Calculated properties

r2SCAN+U run on NiSb2F8 (C2/c) finished: quadrupole coupling size (Sb) = 478 MHz, highest NQR line (Sb) = 143 MHz
DFT-r2SCAN run on TaCuGe2 (P4/nmm) finished: bulk modulus = 160 GPa
DFT-r2SCAN run on Sc2Pt4GeSi (Amm2, No. 38) finished: interband ε2 (0.5 eV) = 13, interband ε2 (0.75 eV) = 11, interband ε2 (1 eV) = 12, interband ε2 (1.25 eV) = 15, interband ε2 (1.5 eV) = 15, interband ε2 (2 eV) = 21
r2SCAN+rVV10 run on SrGe2P2 (R-3m, No. 166) finished: shear modulus = 47.3 GPa, Young's modulus = 111 GPa, Poisson ratio = 0.18, density = 4.48 g/cm³, hydrostatic bulk modulus = 56.3 GPa, universal anisotropy index = 1.1